| formula | space group | system | method | remark | result |
|---|---|---|---|---|---|
| H2O* on m-HfO2(001) fluorinated with 7.6 bridging F per nm² | - | coverage 0.95 × 10¹⁴ cm⁻², molecular state | rev-vdW-DF2//r2SCAN+rVV10 | not checked against measurements; one of several forms of this termination; the surface is metastable, as it has a lower form | electronic adsorption energy ΔE_ads, exothermic negative -1.19 eV |
| NiI2(a) → NiI(a) + I(a) on NiSi(111)-Ni/Si | - | - | optB88-vdW//rev-vdW-DF2 | this method puts whole depositions too far uphill | surface reaction energy ΔE, each adsorbate in its own cell -0.55 eV |
| ethylenediamine adsorbed on α-cristobalite SiO2(101) with 4.9 single silanols per nm² | - | coverage 0.61 per nm², intact | r2SCAN+rVV10 | - | substrate deformation energy E_def,sub 0.30 eV; adsorbate distortion energy 0.07 eV; ΔE_int of the deformed adsorbate and slab -1.53 eV; adsorption energy contribution from nonlocal vdW correlation -0.21 eV |
| NiCl2(10-14) slab | - | top Ni atom (originally bonded to 5 Cl) carrying 1 dmpe (dmpe = 1,2-bis(dimethylphosphino)ethane), periodic surface cell, 1.44 nm² in area | r2SCAN+rVV10 | - | net Bader charge on the Ni atom 1.00 e; total net charge on the ligands (Bader) 0.49 e; outward shift of the Ni atom 0.29 Å; shortest surface bond of the Ni atom 2.36 Å; Nb(Ni–surface), remaining 5 |
| silicon–lead neutral-atom pair in isolation | - | lowest state identified, spin-unrestricted SCF | scalar-relativistic r2SCAN | - | ⟨S^2⟩ at 0.6 Å separation 2.01; ⟨S^2⟩ at 0.7 Å separation 0.00; ⟨S^2⟩ at 0.8 Å separation 0.00; ⟨S^2⟩ at 0.9 Å separation 0.00; ⟨S^2⟩ at 1 Å separation 0.00; ⟨S^2⟩ at 1.1 Å separation 0.00 |
| the gas-phase reaction PH2(OMe) → PH2 + OMe | - | - | a collision-limit estimate on CCSD(T)//PBE0-D3(BJ) | not checked against measurements | upper bound on log10(k∞/s⁻¹) at 200 °C -18.1; upper bound on log10(k∞/s⁻¹) at 300 °C -11.7; upper bound on log10(k∞/s⁻¹) at 400 °C -7.2 |
| *C2H5 + *O → *C2H4 + *OH on Mo(110) | - | - | harmonic transition-state theory on RPBE//rev-vdW-DF2 | - | base-10 logarithm of the per-site forward rate constant in s⁻¹ at 200 °C and unit coverages 0.3; base-10 logarithm of the per-site forward rate constant in s⁻¹ at 300 °C and unit coverages 2.6; base-10 logarithm of the per-site forward rate constant in s⁻¹ at 400 °C and unit coverages 4.2; log10 of the reverse rate constant in s⁻¹ at 300 °C, per site at unit coverages 8.4 |
| rock-salt TiC | Fm-3m | diffusion of interstitial B, path: the lowest for long-range travel | r2SCAN | not checked against measurements | minimum eigenvalue of ΔPij = Pij(saddle) − ⟨Pij(ground state)⟩, averaged over orientations, P being the elastic dipole tensor (positive for expansion) -0.6 eV; middle principal value of the elastic dipole difference between the transition state and the orientational average of the ground state, positive for expansion 0.6 eV; largest principal value of the saddle-point elastic dipole tensor relative to the orientationally averaged ground-state dipole tensor (positive for lattice expansion) 17.6 eV |
| AlH3Cl_ads on cobalt (0001) | - | - | rev-vdW-DF2 | - | minimum adsorbate–surface Al–Co distance 2.38 Å; minimum adsorbate–surface H–Co distance 1.55 Å; aluminum–chlorine bond length in the adsorbate 2.10 Å; maximum Al-H bond length within the adsorbate 1.93 Å |
| 4H-SiC | P63mc | interstitial Co, net spin 1 μB at charge 0 and 0 μB at charge -1 | HISS | one charge is never the lowest (negative U); this method missed its lab check | (0/−) acceptor level above the valence band 2.57 eV; (0/−) acceptor level below the conduction band 1.11 eV |
| Ni2Si | Pnma | free-standing [010] NW (diameter 0.47 nm), 6 atoms per unit cell, composition Ni4Si2 | PBEsol on rescaled r2SCAN geometries | this method missed its lab check on elements' work functions | work function 4.31 eV |
| the gas-phase dissociative electron attachment e⁻ + CH2CHO → CH2=C=O + H⁻ | - | parent molecule: vinoxy radical | ωB97M-V//ωB97X-D3(BJ) | not checked against measurements | reaction threshold energy from thermochemistry at 0 K 0.72 eV |
| gas-phase dissociation TiF4(CO)⁺ (in loosely held pieces) → TiF3(CO)⁺ + F | - | - | ωB97M-V//ωB97X-D3(BJ) | not checked against measurements; DFT may falsely share the charge between the ion's pieces | 0 K dissociation energy 1.33 eV |
| clean W(110) vs. amorphous SiO2 with 4.1 OH/nm² | - | initial uptake of dichlorobis(cyclopentadienyl)hafnium after the inhibitor acetylacetone (enol) (100 Pa; a full layer wherever it stays), precursor supplied at 10 Pa | transition-state theory on rev-vdW-DF2//r2SCAN+rVV10 (no better than guessing on published processes) | this method missed its lab check on sticking probabilities; first steps on ideal surfaces, not a film's selectivity; one patch of a glass that a learned potential made; the limits are for a further step that takes 1 s or no time; the reference surface relaxed to a lower form; the slab has a lower form; this approach missed its lab check on selectivity; uptake on SiO2 may be too low; uptake on W(110) may be too high | lower bound on the orders of magnitude by which uptake is faster on W(110) than on SiO2 at 150 °C -16.5; lower bound on the orders of magnitude by which uptake is faster on W(110) than on SiO2 at 250 °C -15.6; lower bound on the orders of magnitude by which uptake is faster on W(110) than on SiO2 at 350 °C -15.0; maximum log10 ratio of uptake rates, W(110) over SiO2, at 150 °C (upper bound) -4.3; maximum log10 ratio of uptake rates, W(110) over SiO2, at 250 °C (upper bound) -3.2; maximum log10 ratio of uptake rates, W(110) over SiO2, at 350 °C (upper bound) -2.5 |
| amorphous InGaZnO4 quenched at 270 K/ps | - | O atom (bonded to 1 In, 1 Ga and 2 Zn; 2.50 Å from the defect) at an O vacancy holding two H (charge 0; as two H on metals; the missing O was bonded to 2 In and 2 Ga; nearest metals Ga at 1.8 Å, In at 2.1 Å, Ga at 2.4 Å, In at 2.5 Å and In at 3.6 Å) | r2SCAN | such values missed their lab check; a learned potential made the glass; the sign means little, as η is near 1 | C_Q (e²qQ/h) of ¹⁷O 4.90 MHz; asymmetry parameter η of the electric field gradient tensor 0.93 |
| Cl substituting for Al at the (211) twin boundary in θ-CuAl2 | - | 1.36 solute atoms per nm² | PBEsol | not checked against measurements; may include another fault beside the boundary | lowest segregation energy relative to the same kind of site in bulk CuAl2 (negative if bound) -0.79 eV |
| Si | Fd-3m | Sc_Si at the ESF on the (111) plane, charge q = -1, vs. the same site in the bulk crystal | r2SCAN (VASP) | not checked against measurements; a lower structure may be missing | relative energy of the site with local cubic stacking at a distance of 1.2 Å from the middle of the fault -0.146 eV; site energy at 2.0 Å from the fault center (hexagonal stacking) -0.017 eV; site energy at 4.3 Å from the fault center (hexagonal stacking) -0.034 eV; relative energy of the site with local cubic stacking at a distance of 5.1 Å from the middle of the fault -0.130 eV; relative energy of the site with local cubic stacking at a distance of 13.8 Å from the middle of the fault 0.001 eV |
| (112) facet of tetragonal MoSi2, Si-terminated, with adsorbed CN | - | slab area 1.24 × 10⁻¹⁴ cm² per cell | optB88-vdW//rev-vdW-DF2 | not checked against measurements; the surface itself rearranges; may be far too high, as forms that rebuild the surface were set aside | Ē_f per adsorbate (θ = 11.3 nm⁻², zero of energy: CH4(g), NH3(g), H2(g)) 2.68 eV |
| gas-phase reaction MeCpH → MeCp + H | - | MeCpH: 1-methylcyclopentadiene | r2SCAN-D4//PBE0-D3(BJ) | - | ΔH_rxn at 298 K 316.8 kJ mol⁻¹ |
| formation of [RhCl2(H2O)4]⁺ from [RhCl(H2O)5]²⁺ and Cl⁻ in water with loss of H2O | - | - | LC-ωPBE-D3(BJ)/SMD//B3LYP-D4 with no outer waters | the same calculation in ωB97M-V/SMD missed its lab check; the method's mean absolute error on like measurements is 8.8 log units | binding constant expressed as log10 K at 25 °C 13.9 |
| abstraction RhCl(CO)2(g) + SiCl3(g) → Rh(CO)2(g) + SiCl4(g) | - | - | PW6B95-D3(BJ)//ωB97X-D3(BJ) | the same calculation in ωB97M-V missed its lab check on transition metals' reaction enthalpies | heat of reaction ΔH at 298 K -98.3 kJ mol⁻¹ |
| removal of one neutral fluorine atom from gaseous BiF5⁻ to leave BiF4⁻ | - | - | ωB97M-V//ωB97X-D3(BJ) | not checked against measurements; unsure, as CCSD(T) disagrees | 0 K dissociation energy 1.87 eV |
| bare (100) face of TiN | - | surface Ti atom (bonded to H and 5 N; 0.1 Å below the adsorbate-free surface's top heavy atom; one of 4 alike) beside reacted trisilylamine (rearranged), surface concentration Γ = 0.86 nm⁻² | RPBE ΔSCF on r2SCAN+rVV10 geometries | its lab check passed, but had no case like this; other products may be lower | Ti 2p3/2 CLS relative to the substrate component -0.03 eV |
| Ga2O3 | C2/m | [010](100) slip, interplanar spacing at the slip plane 1.82 Å, lattice parameters b < c < a | PBEsol on r2SCAN geometries | not checked against measurements | γ_usf, relaxed parallel as well as perpendicular to the slip plane 1166 mJ/m² |
| OH-covered (0001) face of α-Al2O3 bearing 15.3 bridging OH groups per square nanometre | - | ordered monolayer of the silanetriol C18H40O3Si (O-H* + R-Si(OH)3 → O-Si(OH)2R* + H2O, R = octadecyl) | rev-vdW-DF2 | this kind of calculation missed its lab check; the silanes aren't cross-linked | surface coverage giving the lowest energy per molecule, out of 3.41 and 5.11 3.41 molecules/nm² |
| metathesis reaction YCl3 + AlH3 → YHCl2 + AlH2Cl in the gas phase | - | - | collision-limit rate theory on PW6B95-D3(BJ)//ωB97X-D3(BJ) | not checked against measurements; no saddle was found, and the real rate may be far lower; the pair may be trapped as a complex | upper limit to log₁₀ k at 100 °C (high-pressure limit, k in cm³ molecule⁻¹ s⁻¹) -17.8; upper limit to log₁₀ k at 200 °C (high-pressure limit, k in cm³ molecule⁻¹ s⁻¹) -15.6; upper limit to log₁₀ k at 300 °C (high-pressure limit, k in cm³ molecule⁻¹ s⁻¹) -14.2; upper limit to log₁₀ k at 400 °C (high-pressure limit, k in cm³ molecule⁻¹ s⁻¹) -13.2 |
| Sr10Al4Si6O | Immm | r2SCAN structure, axes a < b < c | HSE06 + Boltzmann transport with a constant mean free path | the same calculation in r2SCAN missed its lab check; the mean Hall coefficient's sign depends on the scattering that is assumed; so anisotropic that a polycrystal's value can lie far from the mean; numerically unsure, as it hardly conducts in one direction | ordinary RH at 295 K (H ∥ a, low-field limit, negative if electron-like) -135 ×10⁻¹⁰ m³/C; ordinary RH at 295 K (H ∥ b, low-field limit, negative if electron-like) 0.143 ×10⁻¹⁰ m³/C; weak-field ordinary Hall constant at 295 K for a c-axis field (positive if hole-like) -0.263 ×10⁻¹⁰ m³/C; direction-averaged ordinary low-field Hall coefficient RH at 295 K (negative for electrons) -44.9 ×10⁻¹⁰ m³/C |
| wurtzite Al0.67Sc0.33N with B on 8.33% of the cation sites | - | (0001) film at +1% biaxial strain, one quasi-random Al28Sc16B4N48 cell | r2SCAN | not checked against measurements | a lattice parameter 3.280 Å; unit-cell dimension along the c axis 4.878 Å |
| Ru(0001)-(2×2)-O surface (0.25 ML, hcp sites) | - | reaction Ru(EtCp)2 → C14H17Ru* + H* (dissociative adsorption), slab model with a 1.01 nm² lateral cell | r2SCAN+rVV10 | - | R(H-C) in the transition-state geometry, bond broken 1.65 Å; lower bound on ν_imag at the transition state 842 1/cm |
| SiH2Br_ads → SiH2_ads + Br_ads on silicon-terminated TaSi2(10-12) | - | - | harmonic transition-state theory on optB88-vdW//rev-vdW-DF2 | the same calculation in rev-vdW-DF2 missed its lab check on barriers | 200 °C forward rate constant, log10(k/s⁻¹) 11.3; 300 °C forward rate constant, log10(k/s⁻¹) 11.6; 400 °C forward rate constant, log10(k/s⁻¹) 11.8; log10 of the reverse rate constant in s⁻¹ at 300 °C, per site at unit coverages 7.1 |
| Al at the Σ7 (321)[-111] symmetric tilt grain boundary in fcc Rh | - | one solute atom per 0.81 nm² | r2SCAN | not checked against measurements; the host has moments that may be an artifact | E_seg^FS (substitutional site in bulk Rh → most stable site on either fracture surface, negative = bound) -0.40 eV |
| bare Ru(0001) versus amorphous HfO2 with 6.7 OH per nm² | - | initial uptake of (2,4-dimethylpentadienyl)(ethylcyclopentadienyl)ruthenium with no inhibitor, precursor at 10 Pa | transition-state theory on optB88-vdW//r2SCAN+rVV10 (no better than guessing on published processes) | r2SCAN+rVV10 missed its lab check on sticking probabilities; first steps on ideal surfaces, not a film's selectivity; one patch of a glass that a learned potential made; the limits are for a further step that takes 1 s or no time; this approach missed its lab check on selectivity; uptake on Ru(0001) may be too high | lower bound on the orders of magnitude by which uptake is faster on Ru(0001) than on HfO2 at 150 °C 0.0; maximum log10 ratio of uptake rates, Ru(0001) over HfO2, at 150 °C (upper bound) 4.0 |